When Ag2CdSnSTe3 (Cm) (Cm order with 50% unlike pairs) is calculated with r2SCAN meta-GGA, the enthalpy of formation is -0.30 eV/atom. When Nb2Co2SiGe (#115) (+2.4% uniaxial strain along [001], other dimensions held) is calculated with MS-PBEl (remark: doubtful), the electron effective mass m* is 0.23 m0. When InBSb2 (P3m1) is calculated with r2SCAN meta-GGA, the enthalpy of formation is 0.32 eV/atom. We ran r2SCAN meta-GGA on La2PdHgSb2O2 (#115) and found that its enthalpy of formation is -1.89 eV/atom. When LiYTi2O6 (R3) (+1% uniaxial strain along [11-20]) is calculated with GLLB-SC (remark: doubtful), the electron effective mass m* is 2.08 m0. We ran r2SCAN meta-GGA on TaCrW2C3 (#160) (at 12 GPa) and found that its unit-cell edge length a is 3.010 Å, its lattice constant c is 28.33 Å, its density is 14.27 g/cm3, its average nearest-neighbor distance is 2.070 Å, its minimum first-shell coordination distance d_min of C is 1.909 Å and its maximum first-shell C–neighbour separation r_max is 2.249 Å. When NbRu8 (#139) is calculated with vdW-DF2, the near-Fermi-level density of states (DOS, window half-width ≈ 0.2 eV) is 1.169 states/eV per atom. We ran HSE06 hybrid DFT on IrIn2BiO8 (#65) (+1.6% biaxial strain in the (001) plane, other dimensions held) and found that its computed band gap is 1.41 eV. We ran r2SCAN meta-GGA on Ti4Mo3 (Cm) (-2% biaxial strain in the (010) plane) and found that its unit-cell edge length a is 9.837 Å, its b-axis lattice constant is 3.224 Å, its lattice constant c is 7.046 Å, its density is 7.212 g/cm3, its average nearest-neighbor distance is 2.645 Å and its minimum first-shell coordination distance d_min of Mo is 2.584 Å. When Ag3AlS4 (#38) is calculated with r2SCAN-L, the near-Fermi-level density of states (DOS, window half-width ≈ 0.4 eV) is 0.576 states/eV per atom. When V7Cu (#139) is calculated with DFT (PBEsol), the near-Fermi-level density of states (DOS, window half-width ≈ 0.2 eV) is 1.171 states/eV per atom, the GH is 53.34 GPa, the aggregate Young's modulus Y (VRH) is 146.7 GPa, the C11 is 273.9 GPa, the C12 is 157.5 GPa and the C13 is 154.6 GPa. When NaIrS2 (#164) is calculated with vdW-DF-cx, the electron effective mass m* is 0.38 m0. We ran rev-vdW-DF2 on C2F6Se (P21/m) (at 3 GPa) and found that its electron effective mass m* is 1.88 m0. When MgCd2HgS4 (#121) is calculated with DFT (PBEsol), the average volume per atom is 24.4 A^3/atom. When Cd2Mg4S5Se (P3m1) is calculated with DFT (PBEsol), the average volume per atom is 23.9 A^3/atom. We ran EAM (force field) on Fe2PtNi3 (#166) and found that its lowest Γ-point phonon frequency excluding acoustic modes (imaginary reported as negative) is 74.43 1/cm. When SnHfMoS6 (#156) (at 4 GPa) is calculated with r2SCAN+SOC, the near-Fermi-level density of states (DOS, window half-width ≈ 0.2 eV) is 0.181 states/eV per atom. When Fe2IrZn (#65) (spins parallel) is calculated with HSE06 hybrid DFT, the magnetization M is 1.71 μB/atom. We ran DFT-LDA on La2PbI2 (#166) (-1% biaxial strain in the (001) plane) and found that its photon energy at which the absorption coefficient reaches 10 μm⁻¹ is 0.513 eV, its optical reflectivity at a wavelength of 589 nm is 28.15 %, its index of refraction at 589 nm is 2.504, its extinction coefficient k at 589 nm is 1.289, its index of refraction at 193 nm is 1.139 and its extinction coefficient k at 193 nm is 1.857. We ran HSE06 hybrid DFT on K2InBiI6 (#146) and found that its density is 4.006 g/cm3, its average nearest-neighbor distance is 3.217 Å, its unit-cell edge length a is 8.625 Å, its lattice constant c is 22.46 Å and its average distance from the K site to its 6 nearest neighbors is 3.616 Å. When Li2HgSiS3Se (Cm) is calculated with DFT-LDA, the enthalpy of formation is -1.03 eV/atom. We ran SevenNet-l3i5 (machine-learned potential) on PdCoNi4 (#47) and found that its enthalpy of formation is 0.03 eV/atom. When Pt2Al3 (#164) (+2% uniaxial strain along [11-20], other dimensions held) is calculated with r2SCAN meta-GGA, the near-Fermi-level density of states (DOS, window half-width ≈ 0.2 eV) is 0.169 states/eV per atom, the ΔE vs. the undeformed cell is 5.269 meV/atom and the uniaxial tensile stress (negative in compression) is 5.199 GPa. We ran PET-OMat-S (machine-learned potential) on MnAu6Ag2 (#12) (+1.2% biaxial strain in the (100) plane) and found that its average volume per atom is 17.7 A^3/atom. We ran GAM on Cr5Al2CN2 (#166) (spins ferromagnetic) and found that its magnetization M is 0.73 μB/atom. We ran r2SCAN+SOC on NiAs-type IrSb and found that its near-Fermi-level density of states (DOS, window half-width ≈ 0.2 eV) is 0.460 states/eV per atom and its ⟨vF⟩ is 7.426 10⁵ m/s. When Sr2AgHgBi2 (#156) (+0.75% biaxial strain in the (0001) plane) is calculated with DFT (PBEsol), the near-Fermi-level density of states (DOS, window half-width ≈ 0.4 eV) is 0.326 states/eV per atom, the ΔE vs. the undeformed cell is 0.750 meV/atom and the mean in-plane stress (negative in compression) is 0.324 GPa. We ran r2SCAN meta-GGA on Mn3C4 (#71) (on the lattice of Mn3B4) and found that its near-Fermi-level density of states (DOS, window half-width ≈ 0.2 eV) is 0.522 states/eV per atom, its spin polarisation near the Fermi level is -1.15 % and its largest on-site spin moment is 3.174 Bohr magnetons. We ran PET-OMAD-S (machine-learned potential) on HfNbCGe (#164) and found that its lowest Γ-point phonon frequency excluding acoustic modes (imaginary reported as negative) is 71.17 1/cm. We ran PET-OMAD-S+D3(BJ) (machine-learned potential) on Mg3Cd3Se4Te2 (#156) and found that its bulk modulus B0 is 48 GPa. We ran r2SCAN meta-GGA on TiVWCo9 (R3m) (-1.2% biaxial strain in the (11-20) plane) and found that its lattice strain perpendicular to the (11-20) planes is 0.881 %. We ran DFT (PBEsol) on CoCu2 (P-3m1) and found that its magnetization M is 0.50 μB/atom.